Relaxed structures from a DFT study of a Si dangling bond (backed by two Si and one Ge) near the interface of HfO2/SiO2 on Si0.5Ge0.5(001) strained to Si

They can include metastable forms and reference structures, such as a clean host or a free molecule. Learned potentials proposed many of the starting structures, and made any amorphous part.

A reaction's end (Ge40H5Hf33O130Si82, charge +1), relaxed in r2SCAN:
290
Lattice="10.8885 0 0 0 10.8885 0 1.0953 -0.3708 38.3968" pbc="T T T"
O 2.829 2.763 0.021
O 8.314 8.12 0.058
Si 9.47 9.262 0.126
Si 4.024 3.871 0.152
Si 1.975 7.056 0.23
Si 4.026 9.449 0.217
Si 1.599 1.731 0.268
Si 7.182 6.996 0.338
Si 7.406 1.728 0.439
Si 9.028 3.567 0.707
Si 0.212 8.112 1.433
Si 2.829 0.093 1.503
Si 5.617 2.75 1.543
Ge 5.59 8.251 1.536
Si 8.488 0.023 1.577
Si 3.038 5.504 1.574
Ge 0.124 2.795 1.728
Si 8.283 5.491 1.736
Si 4.246 1.377 2.925
Ge 1.547 9.511 2.891
Ge 1.583 4.231 3.007
Ge 4.327 6.846 3.034
Si 9.788 6.823 2.968
Ge 7.016 9.603 2.958
Ge 9.741 1.31 3.127
Ge 6.932 4.062 3.072
Si 2.924 2.749 4.324
Si 8.39 8.184 4.317
Si 5.586 0.028 4.358
Si 8.363 2.729 4.447
Si 0.178 5.502 4.433
Si 2.93 8.223 4.366
Ge 5.645 5.491 4.503
Ge 0.272 10.838 4.462
Ge 1.619 1.418 5.818
Ge 6.974 1.359 5.782
Ge 4.202 4.095 5.812
Si 9.728 4.104 5.806
Ge 1.579 6.859 5.779
Ge 7.078 6.879 5.838
Ge 9.68 9.516 5.808
Si 4.275 9.554 5.787
Si 2.957 0.025 7.204
Si 8.357 0.032 7.191
Ge 5.621 2.744 7.205
Si 11.063 2.738 7.201
Si 2.91 5.509 7.207
Si 8.402 5.456 7.213
Si 5.62 8.201 7.2
Ge 11.078 8.175 7.23
Ge 4.271 1.386 8.647
Si 9.702 1.373 8.583
Ge 1.563 4.119 8.582
Ge 7.005 4.122 8.617
Si 4.281 6.823 8.595
Ge 7.027 9.545 8.595
Ge 1.574 9.571 8.618
Ge 9.705 6.812 8.662
Ge 5.684 0.031 10.046
Si 11.01 -0.005 9.978
Si 8.35 2.708 9.984
Si 2.951 2.817 10.005
Si 5.604 5.463 10.007
Si 2.953 8.184 9.985
Si 8.363 8.206 10.044
Ge 11.091 5.445 10.068
Ge 1.552 1.382 11.248
Ge 9.632 4.077 11.42
Ge 6.979 6.818 11.403
Ge 1.599 6.864 11.434
Ge 4.307 9.525 11.42
Ge 7.043 1.399 11.507
Si 4.305 4.126 11.457
Si 9.691 9.551 11.454
Si 2.931 0.096 12.653
Ge 11.052 2.649 12.717
Si 2.981 5.521 12.828
Si 8.31 5.476 12.828
Si 11.063 8.197 12.81
Si 8.342 -0.042 12.923
Si 5.629 2.755 12.885
Ge 5.674 8.181 12.92
Ge 1.557 4.085 14.023
Ge 1.623 9.617 14.042
Si 4.25 1.321 14.163
Si 9.701 6.829 14.172
Ge 9.749 1.294 14.264
Ge 6.972 4.129 14.32
Ge 4.212 6.886 14.383
Ge 7.036 9.532 14.486
Si 2.643 2.518 15.378
Si 10.905 5.231 15.36
Si 0.548 0.195 15.522
Si 8.707 2.985 15.502
Si 3.269 8.796 15.536
Si 5.058 10.448 15.526
Si 5.844 5.776 15.66
Si 8.264 7.839 15.774
O 1.57 1.406 15.918
O 9.822 4.114 15.952
O 7.057 6.787 16.074
H 0.771 5.88 16.453
O 3.1 3.31 16.72
O 8.17 2.215 16.834
H 5.299 0.043 16.915
O 11.211 10.273 16.927
O 2.497 8.681 17.005
O 5.128 5.424 17.073
O 8.953 8.069 17.252
Si 1.298 9.368 17.882
O 6.492 3.562 18.239
Si 7.873 2.725 18.343
Si 2.613 3.369 18.267
O 10.054 5.901 18.316
O 1.089 3.969 18.37
Si 5.324 4.653 18.471
Si 9.812 7.49 18.517
O 11.247 8.236 18.551
O 9.252 3.462 18.819
O 2.698 1.883 18.872
O 3.836 4.202 18.963
Si 10.531 4.483 18.966
O 1.985 10.25 19.048
O 7.467 1.5 19.288
O 5.949 5.585 19.637
Si 2.094 0.765 19.855
O 9.023 7.738 19.942
O 0.595 1.294 20.217
O 6.693 10.071 20.302
O 10.764 4.727 20.536
Si 7.558 0.545 20.576
O 9.156 0.262 20.752
Si 6.411 5.187 21.141
O 2.966 0.596 21.198
Si 10.414 1.038 21.376
O 7.859 4.532 21.394
Si 9.223 7.992 21.539
Hf 6.026 8.801 21.634
O 5.314 4.148 21.77
O 6.409 6.66 21.844
O 10.398 8.951 21.893
O 7.106 1.21 21.97
O 3.286 5.756 21.988
Hf 9.747 4.468 22.144
O 10.053 2.419 22.224
O 4.176 8.232 22.214
O 9.348 6.581 22.394
O 7.886 8.573 22.371
O 2.873 3.145 22.497
Si 3.917 4.363 22.521
O 1.577 7.693 22.471
O 11.066 0.28 22.655
Si 3.041 7.182 22.693
O 5.422 10.277 22.898
Hf 3.172 1.036 23.113
Hf 0.718 9.232 23.437
O 11.318 4.817 23.466
O 2.608 9.957 23.608
Hf 7.61 6.638 23.655
Hf 6.604 0.85 23.856
O 4.927 1.958 23.906
O 1.612 1.813 24.058
O 6.496 5.009 24.146
O 3.867 4.598 24.179
Hf 10.457 1.54 24.274
O 8.431 1.983 24.33
O 8.886 4.866 24.27
O 3.371 7.204 24.37
O 5.907 7.615 24.368
Hf 4.464 9.19 24.442
Hf 1.869 3.828 24.492
O 11.488 7.828 24.978
Hf 10.456 6.031 25.052
O 8.757 7.453 25.11
O 10.659 10.602 25.052
O 6.242 10.147 25.213
Hf 7.53 3.607 25.333
Hf 5.065 5.925 25.307
O 3.738 0.338 25.38
O 11.02 3.075 25.579
O 1.403 5.479 25.789
O 6.604 1.671 25.87
Hf 4.566 2.202 26.039
O 2.738 3.01 26.222
O 5.614 4.012 26.259
Hf 2.179 7.317 26.326
O 3.739 8.772 26.348
O 6.723 6.272 26.65
O 3.783 6.023 26.833
O 8.629 9.766 26.842
O 9.813 5.991 26.929
Hf 6.846 -0.249 27.073
Hf 8.322 7.583 27.101
Hf 10.548 10.418 27.101
O 1.478 0.775 27.176
O 8.019 3.753 27.23
O 1.303 9.117 27.188
Hf 3.046 10.474 27.218
O 9.948 1.45 27.353
Hf 0.96 2.715 27.469
O 4.71 0.894 27.676
O 6.523 8.813 27.881
Hf 6.529 4.912 28.21
O 9.996 7.938 28.343
O 1.957 6.895 28.39
O 7.287 1.126 28.513
O 10.411 3.908 28.528
O 2.26 3.787 28.643
Hf 8.897 2.49 28.69
O 4.922 3.665 28.783
Hf 3.397 5.469 28.808
O 8.047 6.161 28.873
Hf 9.98 5.853 29.062
O 5.242 6.386 29.172
O 2.797 9.706 29.182
O 10.642 10.328 29.193
Hf 0.857 8.508 29.292
Hf 5.615 1.872 29.516
O 0.945 1.864 29.678
O 7.314 3.459 29.724
Hf 5.789 8.322 29.706
O 5.424 10.474 29.979
O 3.749 1.499 30.226
O 11.086 6.937 30.442
Hf 2.381 2.965 30.517
O 9.292 1.872 30.594
O 2.922 5.113 30.704
O 7.4 8.188 30.695
Hf 3.621 10.351 30.834
Hf 10.919 0.486 30.896
O 9.557 4.652 31.074
O 4.432 8.464 31.221
O 0.956 9.359 31.204
O 5.877 2.484 31.566
Hf 7.945 3.234 31.698
O 1.968 0.852 31.927
O 1.083 3.683 31.984
Si 10.606 4.502 32.279
Si 7.735 8.402 32.258
O 3.532 3.381 32.391
O 7.099 4.918 32.397
Hf 11.189 7.865 32.447
O 9.198 7.852 32.534
O 9.909 0.085 32.6
O 2.419 7.209 32.587
O 7.48 9.954 32.622
Si 4.855 2.593 32.834
Hf 2.541 5.182 32.77
O 11.258 5.812 32.95
O 7.844 1.714 32.969
O 3.235 9.834 33.032
O 6.536 7.585 33.093
Si 8.433 0.242 33.23
O 4.277 1.121 33.235
Si 2.767 0.471 33.31
O 4.754 5.94 33.271
Hf 4.083 7.951 33.273
O 9.8 3.59 33.402
Si 6.404 5.931 33.409
O 5.46 3.315 34.174
O 11.23 8.702 34.258
O 1.93 0.783 34.627
O 2.46 5.179 34.745
O 7.227 5.808 34.825
O 8.283 0.048 34.859
Si 10.003 3.417 35.037
O 3.444 7.605 35.145
O 11.519 2.879 35.465
O 8.824 2.489 35.605
O 9.293 7.439 35.577
O 3.509 2.526 35.673
Si 5.135 2.793 35.693
O 9.672 4.874 35.664
Si 10.791 8.119 35.682
O 6.218 1.564 35.845
Si 1.983 1.94 35.759
Si 8.514 6.038 35.79
Si 2.473 6.439 35.753
Si 7.825 1.224 35.858
O 11.85 6.958 36.07
O 10.84 9.204 36.933
O 5.464 3.791 36.95
O 1.875 1.252 37.23
O 2.892 5.869 37.23
O 7.897 5.957 37.298
O 8.16 0.75 37.366
H 5.733 9.631 37.377
H 11.105 3.597 37.617
H 10.527 4.147 37.581
O 4.009 7.953 38.196

A reaction's end (Ge40H5Hf33O130Si82, charge +1), relaxed in r2SCAN:
290
Lattice="10.8885 0 0 0 10.8885 0 1.0953 -0.3708 38.3968" pbc="T T T"
O 8.321 8.109 0.025
Si 9.477 9.252 0.144
Si 4.045 3.82 0.182
Si 1.975 7.032 0.239
Si 4.038 9.414 0.24
Si 1.609 1.706 0.294
Si 7.219 6.964 0.359
Si 7.483 1.788 0.504
Si 9.114 3.593 0.486
Si 0.211 8.085 1.445
Si 2.838 0.063 1.517
Ge 5.606 8.21 1.545
Si 8.489 0.007 1.593
Si 5.639 2.727 1.59
Si 3.032 5.466 1.574
Ge 0.089 2.773 1.693
Si 8.303 5.404 1.699
Si 4.247 1.353 2.942
Ge 1.539 9.493 2.902
Ge 1.561 4.183 2.991
Ge 4.32 6.817 3.036
Si 9.767 6.778 2.95
Ge 7.018 9.579 2.966
Ge 9.756 1.299 3.126
Ge 6.93 4.081 3.092
Si 2.913 2.727 4.326
Si 8.389 8.151 4.314
Si 5.588 0.004 4.367
Si 8.362 2.718 4.434
Si 0.174 5.476 4.42
Si 2.925 8.201 4.367
Ge 5.631 5.472 4.519
Ge 0.26 10.819 4.471
Ge 6.981 1.344 5.777
Ge 1.614 1.394 5.823
Ge 4.188 4.073 5.818
Si 9.726 4.083 5.803
Ge 1.573 6.831 5.773
Ge 7.069 6.861 5.843
Si 4.273 9.531 5.79
Ge 9.675 9.486 5.808
Si 2.956 0.004 7.206
Si 8.356 0.011 7.187
Ge 5.619 2.724 7.2
Si 11.059 2.72 7.201
Si 8.399 5.436 7.21
Si 2.901 5.488 7.21
Ge 11.077 8.149 7.228
Si 5.618 8.184 7.206
Ge 4.27 1.369 8.645
Si 9.698 1.353 8.58
Ge 1.556 4.101 8.585
Ge 7.001 4.102 8.613
Si 4.276 6.804 8.595
Ge 7.023 9.532 8.597
Ge 1.57 9.55 8.615
Ge 9.701 6.793 8.661
Ge 5.682 0.017 10.048
Si 11.007 -0.023 9.975
Si 8.346 2.69 9.981
Si 2.949 2.8 10.003
Si 5.601 5.446 10.003
Si 2.95 8.166 9.984
Si 8.361 8.191 10.042
Ge 11.085 5.429 10.07
Ge 1.551 1.365 11.245
Ge 9.627 4.061 11.417
Ge 1.596 6.849 11.433
Ge 6.976 6.803 11.398
Ge 4.303 9.51 11.417
Ge 7.041 1.385 11.508
Si 4.303 4.11 11.455
Si 9.689 9.537 11.453
Si 2.929 0.082 12.652
Ge 11.049 2.634 12.712
Si 2.979 5.507 12.825
Si 8.307 5.463 12.823
Si 11.062 8.185 12.81
Si 8.342 -0.055 12.921
Si 5.628 2.742 12.884
Ge 5.672 8.167 12.915
Ge 1.554 4.071 14.018
Ge 1.62 9.606 14.045
Si 4.248 1.308 14.161
Si 9.698 6.817 14.169
Ge 9.748 1.283 14.262
Ge 6.97 4.119 14.317
Ge 4.209 6.874 14.38
Ge 7.033 9.52 14.481
Si 2.642 2.507 15.371
Si 10.904 5.219 15.354
Si 0.549 0.189 15.521
Si 8.707 2.978 15.495
Si 3.269 8.785 15.535
Si 5.056 10.435 15.523
Si 5.845 5.769 15.653
Si 8.261 7.83 15.768
O 1.571 1.398 15.925
O 9.822 4.105 15.957
O 7.057 6.775 16.081
H 0.77 5.869 16.448
O 3.103 3.305 16.713
O 8.168 2.215 16.832
H 5.297 0.028 16.915
O 11.212 10.269 16.932
O 2.5 8.674 17.01
O 5.126 5.417 17.069
O 8.951 8.065 17.249
Si 1.299 9.361 17.88
Si 7.877 2.725 18.338
Si 2.617 3.365 18.257
O 6.498 3.567 18.254
O 10.053 5.897 18.317
O 1.093 3.964 18.371
Si 5.322 4.653 18.466
Si 9.812 7.488 18.509
O 11.247 8.232 18.555
O 9.256 3.457 18.825
O 2.702 1.879 18.866
O 3.837 4.196 18.963
Si 10.534 4.479 18.958
O 1.981 10.242 19.054
O 7.472 1.499 19.284
O 5.939 5.591 19.636
Si 2.093 0.763 19.844
O 9.024 7.735 19.941
O 0.597 1.3 20.209
O 6.697 10.074 20.301
O 10.767 4.728 20.532
Si 7.561 0.549 20.57
O 9.158 0.263 20.757
Si 6.405 5.191 21.135
O 2.962 0.602 21.194
Si 10.418 1.043 21.368
O 7.855 4.542 21.399
Si 9.223 7.993 21.533
Hf 6.026 8.802 21.623
O 5.313 4.15 21.772
O 6.4 6.661 21.846
O 10.391 8.958 21.898
O 7.107 1.216 21.964
O 3.286 5.763 21.989
Hf 9.747 4.474 22.132
O 10.053 2.423 22.221
O 4.176 8.24 22.225
O 9.352 6.586 22.396
O 7.882 8.57 22.366
O 2.866 3.155 22.496
Si 3.915 4.368 22.518
O 1.576 7.7 22.471
O 11.077 0.29 22.648
Si 3.039 7.188 22.693
O 5.428 10.278 22.892
Hf 3.164 1.044 23.102
Hf 0.717 9.241 23.432
O 11.314 4.825 23.463
Hf 7.606 6.638 23.646
O 2.609 9.965 23.608
Hf 6.602 0.857 23.845
O 4.924 1.962 23.897
O 1.611 1.823 24.06
O 3.866 4.601 24.178
O 6.493 5.011 24.15
Hf 10.456 1.551 24.262
O 8.43 1.993 24.328
O 8.882 4.873 24.272
O 3.367 7.207 24.372
O 5.905 7.617 24.37
Hf 4.465 9.195 24.434
Hf 1.866 3.838 24.487
Hf 10.453 6.042 25.044
O 11.484 7.838 24.976
O 10.655 10.613 25.044
O 8.752 7.462 25.104
O 6.241 10.154 25.209
Hf 7.531 3.615 25.331
Hf 5.061 5.931 25.305
O 3.737 0.348 25.38
O 11.016 3.084 25.575
O 1.398 5.489 25.788
O 6.601 1.68 25.864
Hf 4.562 2.212 26.024
O 2.735 3.021 26.22
O 5.612 4.021 26.268
Hf 2.177 7.328 26.32
O 3.737 8.782 26.343
O 6.719 6.286 26.653
O 3.782 6.034 26.834
O 8.628 9.777 26.834
O 9.804 6.002 26.925
Hf 6.846 -0.236 27.063
Hf 8.317 7.598 27.09
Hf 10.549 10.429 27.088
O 1.476 0.787 27.17
O 8.016 3.768 27.232
O 1.303 9.129 27.182
Hf 3.045 10.485 27.21
O 9.946 1.46 27.35
Hf 0.961 2.729 27.461
O 4.706 0.914 27.674
O 6.522 8.83 27.882
Hf 6.522 4.929 28.209
O 9.995 7.951 28.333
O 1.955 6.91 28.388
O 7.283 1.138 28.508
O 10.407 3.921 28.53
O 2.257 3.809 28.637
Hf 8.894 2.501 28.678
O 4.916 3.687 28.797
Hf 3.399 5.49 28.808
O 8.042 6.179 28.882
Hf 9.976 5.869 29.047
O 5.246 6.407 29.179
O 2.79 9.722 29.18
O 10.644 10.34 29.183
Hf 0.853 8.517 29.286
Hf 5.608 1.881 29.505
O 0.95 1.882 29.669
O 7.306 3.469 29.72
Hf 5.805 8.345 29.713
O 5.422 10.489 29.977
O 3.748 1.509 30.224
O 11.076 6.945 30.438
Hf 2.39 2.983 30.506
O 9.286 1.879 30.588
O 2.918 5.126 30.702
O 7.419 8.284 30.714
Hf 3.616 10.36 30.83
Hf 10.928 0.502 30.873
O 9.545 4.644 31.091
O 4.432 8.477 31.216
O 0.95 9.367 31.199
O 5.884 2.473 31.572
Hf 7.933 3.246 31.678
O 1.967 0.859 31.921
O 1.089 3.687 31.978
Si 10.614 4.502 32.275
Si 7.745 8.436 32.285
O 3.546 3.394 32.384
O 7.097 4.92 32.411
Hf 11.193 7.877 32.45
O 9.201 7.861 32.545
O 9.935 0.11 32.589
O 2.416 7.215 32.578
O 7.504 9.973 32.736
Si 4.856 2.592 32.836
Hf 2.549 5.189 32.769
O 11.253 5.815 32.948
O 7.868 1.749 32.993
O 3.228 9.839 33.026
O 6.532 7.602 33.081
Si 8.48 0.288 33.236
O 4.267 1.125 33.237
Si 2.757 0.474 33.306
O 4.755 5.948 33.27
Hf 4.074 7.961 33.274
O 9.836 3.577 33.427
Si 6.403 5.951 33.406
O 5.462 3.295 34.189
O 11.238 8.736 34.251
O 1.923 0.776 34.626
O 2.441 5.181 34.739
O 7.231 5.848 34.822
O 8.444 0.175 34.892
Si 10.097 3.526 35.038
O 3.435 7.602 35.132
O 11.501 2.837 35.453
O 9.668 4.947 35.621
O 9.287 7.516 35.56
O 3.484 2.536 35.668
O 8.66 2.69 35.684
Si 5.104 2.768 35.701
Si 10.806 8.163 35.686
O 6.167 1.488 35.808
Si 1.981 1.903 35.789
Si 8.511 6.127 35.788
Si 2.461 6.44 35.756
Si 7.746 1.165 35.917
O 11.838 6.971 36.039
H 8.293 3.357 36.295
O 10.86 9.223 36.945
O 5.531 3.719 36.956
O 1.896 1.197 37.234
O 2.885 5.868 37.219
O 7.913 5.958 37.285
O 8.148 0.819 37.405
H 5.739 9.601 37.394
H 10.618 3.603 37.513
O 4.02 7.923 38.2
O 3.951 2.344 38.379

A reaction's end (Ge40H5Hf33O130Si82, charge +1), relaxed in r2SCAN:
290
Lattice="10.8885 0 0 0 10.8885 0 1.0953 -0.3708 38.3968" pbc="T T T"
O 2.748 2.795 0.046
O 8.283 8.16 0.049
Si 9.449 9.289 0.122
Si 3.973 3.872 0.157
Si 1.987 7.099 0.216
Si 4.01 9.518 0.238
Si 1.533 1.745 0.283
Si 7.139 7.045 0.315
Si 7.351 1.715 0.457
Si 8.899 3.556 0.708
Si 0.194 8.114 1.417
Si 2.786 0.122 1.531
Si 5.546 2.711 1.531
Ge 5.561 8.282 1.538
Si 8.465 0.027 1.596
Si 3.01 5.517 1.566
Ge 10.891 2.812 1.709
Si 8.265 5.53 1.666
Si 9.776 6.806 2.945
Ge 1.555 9.474 2.887
Si 4.217 1.365 2.953
Ge 6.992 3.991 2.977
Ge 1.546 4.208 2.968
Ge 4.339 6.821 3.014
Ge 7.013 9.59 2.965
Ge 9.758 1.259 3.147
Si 2.893 2.746 4.316
Si 8.388 8.167 4.313
Si 5.58 0.013 4.362
Si 8.378 2.693 4.444
Si 0.165 5.482 4.413
Si 2.946 8.188 4.367
Ge 5.684 5.46 4.456
Ge 0.285 10.79 4.472
Ge 6.971 1.344 5.779
Ge 1.612 1.397 5.816
Ge 4.219 4.081 5.774
Si 9.724 4.087 5.798
Ge 1.573 6.834 5.764
Ge 7.083 6.849 5.822
Si 4.275 9.535 5.785
Ge 9.679 9.486 5.812
Si 2.956 0.008 7.201
Si 8.358 0.015 7.187
Ge 5.61 2.727 7.2
Si 11.058 2.717 7.196
Si 8.402 5.434 7.213
Si 2.924 5.498 7.188
Ge 11.075 8.145 7.232
Si 5.618 8.174 7.192
Ge 4.273 1.361 8.645
Si 9.702 1.354 8.58
Ge 1.58 4.094 8.56
Ge 7.001 4.1 8.61
Si 4.283 6.804 8.591
Ge 1.574 9.55 8.61
Ge 7.035 9.516 8.583
Ge 9.709 6.782 8.663
Ge 5.689 0.005 10.04
Si 11.011 -0.026 9.975
Si 8.349 2.687 9.981
Si 2.954 2.794 10.004
Si 5.605 5.443 10.005
Si 2.953 8.166 9.982
Si 8.369 8.183 10.044
Ge 11.105 5.419 10.061
Ge 1.554 1.361 11.245
Ge 9.638 4.055 11.411
Ge 1.603 6.843 11.43
Ge 6.981 6.797 11.399
Ge 4.311 9.504 11.415
Ge 7.046 1.376 11.503
Si 4.308 4.106 11.455
Si 9.695 9.531 11.451
Si 2.935 0.079 12.653
Ge 11.052 2.627 12.717
Si 2.984 5.501 12.828
Si 8.316 5.456 12.826
Si 11.067 8.177 12.808
Si 8.346 -0.063 12.922
Si 5.633 2.735 12.883
Ge 5.677 8.161 12.92
Ge 1.557 4.067 14.019
Ge 1.627 9.597 14.04
Si 4.253 1.306 14.162
Si 9.704 6.812 14.17
Ge 9.751 1.274 14.262
Ge 6.976 4.11 14.319
Ge 4.213 6.869 14.383
Ge 7.038 9.513 14.484
Si 2.645 2.504 15.378
Si 10.908 5.213 15.36
Si 0.552 0.177 15.522
Si 8.71 2.965 15.505
Si 3.271 8.781 15.54
Si 5.062 10.433 15.525
Si 5.847 5.759 15.661
Si 8.269 7.822 15.775
O 1.573 1.388 15.912
O 9.825 4.096 15.948
O 7.063 6.767 16.07
H 0.775 5.862 16.452
O 3.098 3.298 16.718
O 8.177 2.196 16.836
H 5.306 0.026 16.915
O 11.216 10.256 16.926
O 2.502 8.671 17.008
O 5.125 5.417 17.072
O 8.958 8.056 17.249
Si 1.302 9.356 17.888
O 6.501 3.562 18.221
Si 7.877 2.716 18.344
Si 2.615 3.357 18.269
O 10.056 5.889 18.313
O 1.092 3.961 18.371
Si 5.328 4.644 18.471
Si 9.815 7.478 18.519
O 11.251 8.221 18.549
O 9.257 3.451 18.816
O 2.697 1.87 18.869
O 3.842 4.187 18.96
Si 10.534 4.474 18.971
O 1.984 10.241 19.051
O 7.457 1.5 19.292
O 5.952 5.575 19.636
Si 2.094 0.757 19.86
O 9.024 7.731 19.939
O 0.596 1.288 20.219
O 6.692 10.068 20.303
O 10.764 4.723 20.538
Si 7.556 0.542 20.579
O 9.156 0.264 20.746
Si 6.412 5.185 21.144
O 2.966 0.592 21.202
Si 10.412 1.037 21.378
O 7.86 4.529 21.393
Si 9.224 7.99 21.538
Hf 6.025 8.802 21.641
O 5.314 4.148 21.773
O 6.411 6.66 21.841
O 10.401 8.95 21.885
O 7.107 1.208 21.971
O 3.287 5.756 21.989
O 10.052 2.42 22.223
Hf 9.747 4.468 22.151
O 4.173 8.232 22.207
O 9.348 6.581 22.392
O 7.889 8.574 22.37
O 2.874 3.145 22.499
Si 3.917 4.363 22.525
O 1.576 7.691 22.472
O 11.059 0.278 22.658
Si 3.041 7.183 22.694
O 5.418 10.28 22.899
Hf 3.172 1.037 23.12
Hf 0.716 9.23 23.438
O 11.318 4.818 23.467
O 2.605 9.955 23.608
Hf 7.611 6.641 23.657
Hf 6.603 0.854 23.859
O 4.928 1.963 23.907
O 1.609 1.814 24.058
O 6.497 5.014 24.146
O 3.866 4.6 24.182
Hf 10.456 1.54 24.279
O 8.431 1.987 24.33
O 8.886 4.868 24.269
O 3.372 7.207 24.37
O 5.907 7.621 24.363
Hf 4.462 9.194 24.446
Hf 1.868 3.829 24.497
O 11.487 7.827 24.978
Hf 10.456 6.032 25.058
O 8.759 7.455 25.111
O 10.657 10.602 25.054
O 6.241 10.152 25.214
Hf 7.529 3.61 25.336
Hf 5.065 5.929 25.309
O 3.735 0.343 25.374
O 11.019 3.079 25.581
O 1.404 5.481 25.792
O 6.604 1.675 25.87
Hf 4.565 2.208 26.041
O 2.737 3.012 26.224
O 5.613 4.017 26.258
Hf 2.179 7.32 26.33
O 3.737 8.777 26.349
O 6.724 6.277 26.65
O 3.784 6.028 26.834
O 8.627 9.769 26.844
O 9.812 5.994 26.934
Hf 6.845 -0.242 27.075
Hf 8.322 7.588 27.104
Hf 10.545 10.423 27.105
O 1.474 0.78 27.174
O 8.018 3.758 27.232
O 1.3 9.121 27.187
Hf 3.041 10.48 27.217
O 9.943 1.456 27.352
Hf 0.957 2.719 27.476
O 4.706 0.898 27.673
O 6.517 8.819 27.874
Hf 6.529 4.918 28.214
O 9.995 7.941 28.345
O 1.96 6.902 28.392
O 7.283 1.134 28.513
O 10.406 3.914 28.535
O 2.258 3.791 28.646
Hf 8.894 2.493 28.695
O 4.922 3.674 28.781
Hf 3.398 5.471 28.813
O 8.046 6.167 28.877
Hf 9.977 5.856 29.071
O 5.243 6.393 29.173
O 2.789 9.721 29.179
O 10.639 10.333 29.193
Hf 0.855 8.513 29.294
Hf 5.613 1.879 29.522
O 0.936 1.871 29.676
O 7.313 3.466 29.727
Hf 5.79 8.332 29.7
O 5.423 10.49 29.976
O 3.743 1.513 30.222
O 11.085 6.941 30.444
Hf 2.369 2.973 30.526
O 9.286 1.872 30.596
O 2.914 5.117 30.704
O 7.406 8.212 30.683
Hf 3.616 10.368 30.828
Hf 10.913 0.49 30.9
O 9.557 4.649 31.098
O 4.424 8.476 31.2
O 0.949 9.365 31.204
O 5.873 2.486 31.57
Hf 7.945 3.24 31.705
O 1.96 0.866 31.923
O 1.08 3.688 32.001
Si 7.735 8.417 32.249
Si 10.6 4.501 32.313
O 3.531 3.391 32.391
O 7.087 4.921 32.391
O 9.195 7.862 32.531
Hf 11.188 7.87 32.45
O 9.905 0.091 32.604
O 2.42 7.217 32.575
O 7.477 9.965 32.622
Si 4.849 2.598 32.838
Hf 2.539 5.191 32.775
O 7.843 1.722 32.973
O 11.258 5.821 32.962
O 3.228 9.844 33.011
O 6.528 7.596 33.069
Si 8.431 0.25 33.237
O 4.266 1.127 33.234
Hf 4.091 7.964 33.245
Si 2.756 0.478 33.308
O 4.752 5.95 33.264
O 9.801 3.598 33.441
Si 6.401 5.943 33.399
O 5.447 3.31 34.186
O 11.238 8.711 34.258
O 1.917 0.783 34.624
O 2.475 5.214 34.748
O 7.234 5.834 34.807
O 8.276 0.052 34.864
Si 9.992 3.422 35.088
O 3.465 7.655 35.12
O 11.501 2.866 35.493
O 8.796 2.493 35.621
O 9.317 7.443 35.58
O 3.489 2.515 35.685
Si 5.116 2.778 35.7
O 9.654 4.884 35.689
Si 2.513 6.484 35.742
Si 10.807 8.134 35.686
Si 1.958 1.929 35.774
Si 8.511 6.054 35.789
Si 7.815 1.22 35.873
O 6.203 1.553 35.858
O 11.895 7.001 36.088
O 10.839 9.224 36.934
O 5.438 3.773 36.963
O 1.868 1.202 37.229
O 3.003 5.936 37.199
O 7.845 6.017 37.279
O 8.15 0.724 37.376
H 11.42 4.924 37.386
H 5.731 9.701 37.407
H 11.897 4.524 37.793
O 3.997 8.023 38.22
